Simulation summary

We ran r2SCAN on ordered MoSi0.5Ge1.5 [Amm2, No. 38] and found that its formation energy per atom is -0.17 eV per atom.

We ran r2SCAN+rVV10 on Y2MnV3Al4C2 [Fmmm] (remark: not the ground state) and found that its formation energy per atom is -0.41 eV per atom.

We ran LAK on Bi2YO4Br [P4/mmm, No. 123] (remark: doubtful: it includes the strain energy of another functional's geometry) and found that its formation energy per atom is -2.25 eV per atom.

We ran MS-PBEl on ZnCaSi [P6_3/mmc, No. 194] and found that its formation energy per atom is -0.39 eV per atom.

When In4NP2Bi [Pmm2, No. 25] is calculated with r2SCAN+rVV10 (remark: doubtful: it includes the strain energy of another functional's geometry), the formation energy per atom is -0.04 eV per atom.

When PtMoW2 [Pmmm, No. 47] is calculated with optB88-vdW, the formation energy per atom is 0.07 eV per atom.

When In2Mg [P-62m, No. 189] is calculated with PBEsol, the formation energy per atom is -0.05 eV per atom.

When VTa2N3 [Cm, No. 8] is calculated with PBEsol, the formation energy per atom is -1.32 eV per atom.